Crystal  Case  Method  Remark  Gallium-71 quadrupolar coupling C_Q [MHz]
amorphous form of InGaZnO4  Ga atom (bonded to 5 O at 1.84 to 2.11 Å), melt-quench model no. 2, without defects  r2SCAN with semicore states  such values missed their lab check; a learned potential made the glass  -20.2
amorphous form of Ga2O3  Ga atom (bonded to 5 O; 3.71 Å from the defect) at interstitial H (charge -1; as a hydroxyl; nearest metals Ga at 2.6 Å, Ga at 2.6 Å, Ga at 2.8 Å, Ga at 2.8 Å and Ga at 2.9 Å)  LAK on r2SCAN geometries  such values missed their lab check; a learned potential made the glass; metals trap two of the electrons, and in HSE06 such forms are almost never as stable as charge +1  13.2